{"formula": "amorphous Si67Al24Ba9 oxynitride with 48% N", "xc": "r²SCAN", "remark": "a learned potential made the glass", "static dielectric constant": 8.254}
{"formula": "glassy Si40Ge16Te44", "xc": "r²SCAN", "remark": "a learned potential made the glass", "static dielectric constant": 16.090}
{"formula": "glassy Si0.67Ca0.33O0.529N0.761", "xc": "r²SCAN", "remark": "a learned potential made the glass", "static dielectric constant": 9.902}
{"formula": "amorphous Hf55Zr45 oxide", "xc": "r²SCAN", "remark": "a learned potential made the glass", "static dielectric constant": 20.394}
{"formula": "glassy Si0.63Al0.22La0.15O1.232N0.389", "xc": "r²SCAN", "remark": "a learned potential made the glass", "static dielectric constant": 8.663}
{"formula": "glassy Sb24In18Se58", "xc": "r²SCAN", "remark": "a learned potential made the glass", "static dielectric constant": 26.925}
{"formula": "amorphous Ge39Si10Te31Se20", "xc": "r²SCAN", "remark": "a learned potential made the glass", "static dielectric constant": 18.580}
{"formula": "glassy Si0.77B0.23O0.754N0.754", "xc": "r²SCAN", "remark": "a learned potential made the glass", "static dielectric constant": 5.710}